With r2SCAN ΔSCF, we obtain for an O atom (neighbours Ga at 1.80 Å (which has 4 O), Ga at 1.83 Å (4 O), Zn at 2.14 Å (3 O); 3.13 Å from the defect) at interstitial H (charge -1; as H on metal; nearest metals Zn at 1.6 Å, Zn at 1.8 Å, Zn at 3.1 Å, Zn at 3.2 Å and Ga at 3.3 Å) in amorphous GaZnO_x (Ga/Zn = 1/5) (remark: not checked against measurements; a learned potential made the glass; usually not the lowest form at this charge; without the cell's charged background, about 0.2 eV higher per unit of positive charge) a ΔEB(O 1s) with respect to the pristine-film O average of 0.09 eV. Calculations on the reaction Co(CO)3(NO) → Co(CO)2(NO)* + CO (neutral ligand's displacement) on α-cristobalite SiO2(101) terminated by 4.9 non-geminal single silanol groups per nm² (1.63 nm² cell) with ωB97M-V//r2SCAN+rVV10 (remark: not checked against measurements; its electronic state is in doubt) yield a reactant adsorption energy (negative if bound) of -0.51 eV, a reaction energy from separated reactants to separated products of 0.35 eV, a ΔE_rxn from the separated reactants to the adsorbed products, prior to desorption of 0.18 eV and an energy needed to release the adsorbed product into the gas phase of 0.17 eV. With RPBE//r2SCAN+rVV10, we obtain for the reaction Sn(OH)2* + F* + H2O(g) → Sn(OH)3* + HF(g) at a top Sn atom (originally bonded to 6 F) on SnF4(001) (1.65 nm² cell) (remark: not checked against measurements) a reaction energy of the ligand's uptake of -0.12 eV. With PBEsol + Landauer transport, we obtain for H at the Σ7 (321) symmetric tilt boundary with a [-111] tilt axis in bcc tungsten (interstitial, 1.06 solute atoms per nm²) (remark: the same calculation in r2SCAN missed its lab check on pure metals' clean boundaries; may not be converged) an excess specific resistance relative to the clean boundary of -0.020 fΩ m², a RA product of 1.08 fΩ m², a 1 − T̄ (T̄ = mean electron transmission probability) of 49.8 % and a G/A (Landauer) of 0.4594 ×10¹⁵ S/m². Calculations on the band of the symmetric C-H stretch of CH3 bonded to N (2 modes per cell) at the reacting site after the step N-Hf(NH2)(NMe2)2* + NH3 → N-Hf(NH2)2(NMe2)* + HNMe2 (earlier: Hf(NMe2)4 binds at N-H and loses NMe2 as HNMe2, then NH3 replaces the grafted group's NMe2 with NH2, releasing HNMe2) on β-Si3N4(0001) with NH2 and NH coverages of 6.0 and 6.0 nm⁻² (1.5 nm² cell) with rev-vdW-DF2 (remark: the product may have lower forms) yield a mean length of the bonds involved in the stretch of 1.113 Å. Calculations on heavily oxygen-doped AlAs (F-43m, 1.4×10²¹ dopant atoms/cm³ on 6.25% of the arsenic sites) (periodic array of neutral dopants, at the undoped r2SCAN lattice, site symmetry 3m, no spin-orbit coupling) with HSE06 on r2SCAN geometries (remark: not checked against measurements; other states lie between the host-like edges) yield a computed doping-induced band gap change between the host-like band edges of 0.164 eV and a computed HOMO–LUMO gap of the doped supercell over the sampled k-points of 0.295 eV. With detailed balance with unit sticking on rev-vdW-DF2, we obtain for CH3CH(CH3)NCHCH3 on η2-CuAl(001) with mixed Al/Cu termination (cell axes ordered b < c < a) (remark: this method missed its lab check on binding energies) a log10 of the thermal desorption rate constant k_des in s⁻¹ at 200 °C of 0.9, a log10 of the thermal desorption rate constant k_des in s⁻¹ at 300 °C of 4.0 and a log10 of the thermal desorption rate constant k_des in s⁻¹ at 400 °C of 6.2. Calculations on an O atom (bonded to 2 In and 1 Ga at 1.84 to 2.18 Å) in amorphous InGaO_x (In/Ga = 1/2) (defect-free, quenched sample 5) with LAK on r2SCAN geometries (remark: such values missed their lab check; a learned potential made the glass) yield a C_Q(¹⁷O) of 5.68 MHz. With r2SCAN meta-GGA, we obtain for a Ga atom (bonded to 4 O; 2.88 Å from the defect) at an O vacancy holding one H (charge +1; as H on metal; the missing O was bonded to 2 Ga and 1 Zn; nearest metals Ga at 1.8 Å, Ga at 2.2 Å, Zn at 2.4 Å, Ga at 2.9 Å and Ga at 3.1 Å) in amorphous GaZnO_x (Ga/Zn = 5/1) (remark: not checked against measurements; a learned potential made the glass; without the cell's charged background, about 0.2 eV higher per unit of positive charge; with the core hole its sign may differ) a Ga 1s binding energy shift in the initial-state approximation, relative to the Ga mean in the pristine film of 0.32 eV and an initial-state chemical shift of the Ga 1s XPS binding energy from the same atom's defect-free value of 0.06 eV. Calculations on Ge on S's site in zinc-blende ZnS in F-43m with r2SCAN meta-GGA (remark: the spin is unsure) yield a number of singly occupied orbitals in the +4 charge state of 0.0, a number of singly occupied orbitals in the +2 charge state of 0.0, a number of singly occupied orbitals in the 0 charge state of 2, a number of singly occupied orbitals in the -1 charge state of 1 and a number of singly occupied orbitals in the -2 charge state of 0.0. With PBEsol ΔSCF on HSE06 geometries, we obtain for a Si atom (bonded to 1 H at 1.50 Å, 1 O at 1.64 Å and 2 Si at 2.36 to 2.39 Å; 3.1 Å from the defect's centre; 1.0 Å into the Si from the interface) at a regular Si-Si bond with added 2 H (charge 0; 1.0 Å into the Si from the interface) in a stack of Si(001) with an overlayer of Si4O5N2 (remark: atoms' shifts narrowly missed their lab check; one small model of the interface; a bond of the stack has broken; the frozen core made Si's shifts 12% too large in test molecules) a binding-energy shift of the Si 2p photoemission line from its mean position in the defect-free Si interior of 0.99 eV, an initial-state component of the Si 2p binding-energy shift, referenced to the average peak position inside the pristine silicon of 0.56 eV and a screening contribution to the Si 2p binding-energy shift with respect to the average inside the silicon without the defect of 0.43 eV. With r2SCAN + T-matrix and Boltzmann transport, we obtain for Br on Si's site in diamond cubic Si in Fd-3m (charge +2, 1 unpaired electron, no free-carrier scattering) (remark: this method missed its lab check on dopants that give free carriers; leaves out scattering by the defect's spin or reorientation; rough, as it's largely extrapolated to long waves; rough, as an atom is too loosely held to be harmonic) a κL at room temperature with 1 × 10²¹ defects/cm³ of 17.0 W/(m·K). With r2SCAN + T-matrix, we obtain for substitutional K on the In site (K(In)) in cubic InP in F-43m, #216 (charge -2, K relaxed off the site) (remark: not checked against measurements; the defect's scattering is probably a little low; a charged defect's resonance can depend on the cell's size) a minimum resonant phonon-scattering frequency, sharp or broad, from the phase shifts δ(ω) of 1.4 THz. Calculations on the etch step *TaF2 + *F → TaF3(g) (the Ta is an adatom, and takes F from the terrace) on Ta(110) whose terrace holds 3.3 F atoms per nm² (1.23 nm² cell) with r2SCAN+rVV10 (remark: not checked against measurements; a structure isn't fully relaxed) yield an overall barrier including desorption (largest rise from any state to a later one) of 4.78 eV. With PBEsol on r2SCAN geometries, we obtain for the recoil ejection of O from the surface of rearranged form of fluorinated wurtzite ZnO(10-10), with F (kick 25° from the outward normal at a random open azimuth to the O atom, which has 3 O-Zn bonds to the surface and lies 1.73 Å below the highest atom, 1.34 nm² cell at 0 K) (remark: not checked against measurements) an unrelaxed binding energy of O (cost of removal as a neutral atom, all atoms fixed) of 6.89 eV. Calculations on a C-site vacancy close to the SiO2/4H-SiC interface, model 3 with SiO2 on both polar faces (5.8 Å into the 4H-SiC from interface 2, the C face, (000-1), of 4H-SiC against SiO2, at a site bonded to 4 Si) with HSE06 hybrid DFT (remark: one site in one model; a metastable level; this method missed its lab check) yield a (-1/-2) charge transition level above the a-SiO2 VBM of 5.47 eV and an E_CBM(a-SiO2) − ε(-1/-2) of 2.00 eV. With optB86b-vdW on r2SCAN geometries, we obtain for Pt diffusing by the vacancy mechanism in RuSi in Pm-3m, #221 (on Ru's site, paired with a vacancy of Ru) (remark: not checked against measurements; may not be converged with the cell's size) a solute–vacancy binding energy (positive = attractive) of 0.36 eV. Calculations on substitutional Zn on the Al site (Zn(Al)) in RhAl in Pm-3m, #221 (rich limits set by the pure elements or spontaneous vacancies, ignoring other compounds) with RPBE on r2SCAN geometries (remark: not checked against measurements) yield a heat of solution of bulk zinc at the Rh-rich limit of -1.06 eV and a heat of solution of bulk zinc at the Al-rich limit of 0.52 eV. Calculations on an extra Mo atom in amorphous SiOₓ with x = 1.75 (charge 0, mean over cells) with HSE06 on r2SCAN geometries (remark: not checked against measurements; the glass is a bond-switching model) yield an overall barrier to travel 10 Å from the most stable position of 2.17 eV. Calculations on the Si-decorated Σ13 [001](510) symmetrical tilt boundary in fcc aluminum (substituting for Al, 0.82 solute atoms per nm²) with PBEsol + Landauer transport (remark: the same calculation in r2SCAN missed its lab check on pure metals' clean boundaries; may not be converged) yield an excess specific resistance relative to the clean boundary of -0.008 fΩ m², a RA product of 0.260 fΩ m², a 1 − T̄ (T̄ = mean electron transmission probability) of 28.5 % and a G/A (Landauer) of 1.096 ×10¹⁵ S/m². Calculations on an O vacancy decorated with 2 H atoms in the interfacial region of Al2O3 on GaN(0001) (1.1 Å into the amorphous Al2O3 from interface 1, the Ga face, (0001), of GaN against Al2O3) with HISS (remark: one site in one model; a metastable level in HSE06; the passivant doesn't stay bonded at the defect; the same calculation in HSE06 missed its lab check) yield an Et − Ev (+3/+2), GaN of 0.18 eV. With one-shot HSE06 on r2SCAN+rVV10 orbitals and geometries, we obtain for a freestanding (001)-oriented monoclinic HfO2 (P21/c) thin film with a thickness of 6 cation layers (2×1 cell, bare, doped with 1 Ca for Hf and 1 O vacancy per 53 Å² cell, dopants in the middle layers) (remark: not checked against measurements; the k-mesh can miss a band edge) an ionization energy (IE) on the side with the higher vacuum energy of 8.18 eV, a surface ionization potential on the side where the vacuum level lies lower of 7.90 eV, an electron affinity (EA) at the higher-vacuum-level face of 3.23 eV, an electron affinity of the surface with the lower vacuum level of 2.95 eV and a computed energy band gap (counting any surface states) of 4.95 eV. With r2SCAN meta-GGA, we obtain for an H atom (neighbours Zn at 1.87 Å (which has 3 O), In at 2.00 Å (5 O); nearest O at 2.38 and 2.55 Å) at an O vacancy with one H 2.1 Å away (charge -1; as H on metal; the missing O was bonded to 2 In and 2 Zn; the metals nearest to the vacant site are In at 1.4 Å, Zn at 2.2 Å, Zn at 2.6 Å, Zn at 2.7 Å and In at 2.7 Å) in amorphous In-Ga-Zn-O (In:Ga:Zn = 5:1:6) (remark: such values missed their lab check, which had only other elements; a learned potential made the glass; the structure isn't a minimum in HSE06; it may ionize in a larger cell; metals trap two of the electrons, and in HSE06 such forms are almost never as stable as charge +1) a nuclear quadrupole coupling constant C_Q of ²H of 0.038 MHz and an electric field gradient asymmetry parameter of 0.11. With DD-PBE0 on r2SCAN geometries, we obtain for an extra Ta atom in amorphous In2O3 (charge +5, mean over cells) (remark: not checked against measurements; a learned potential made the glass; a saddle is unconfirmed; a lower path may be missing) an overall barrier to travel 10 Å from the most stable position of 7.40 eV.